First-principles data

Within DD-PBE0, interstitial O in amorphous Ga-Zn oxide (Ga:Zn = 5:1) (mean over sites) (remark: a learned potential made the glass; not checked against measurements; it may sooner change its charge at most sites; a lower hop is often missed) is found to have a lowest single-hop barrier (charge 0, the O-O bond passes to another pair of O) of 1.53 eV.

Within DD-PBE0, H_i defect in amorphous In-Sn-Zn oxide, cation ratio In:Sn:Zn = 3:1:2 (mean value over the sites) (remark: a learned potential made the glass; not checked against measurements; only 6 of 18 sites gave a value; in r2SCAN it would probably ionise first at some sites; a larger cell would probably lower r2SCAN's barrier at most sites) is found to have a lowest single-hop barrier from metal-bound H to hydroxyl, charge state -1 of 0.86 eV.

Cl on O's site in amorphous In-Ga-Zn oxide (In:Ga:Zn = 4:1:1) (mean over sites) was studied in HISS (remark: a learned potential made the glass; not checked against measurements; a lower hop is often missed; one hop doesn't show how mobile it is; the sites that gave a value needn't be typical), where its lowest barrier to a single site-to-site hop of Cl, q = +1 equals 1.02 eV.

an interstitial N2 molecule in amorphous In-Ga oxide (In:Ga = 2:1) (mean over sites beside voids) was studied in r2SCAN (remark: a learned potential made the glass; not checked against measurements; a lower hop is often missed; one hop doesn't show how mobile it is), where its barrier height of the easiest single hop of N$_{2}$ to a new site, charge state 0 equals 2.13 eV.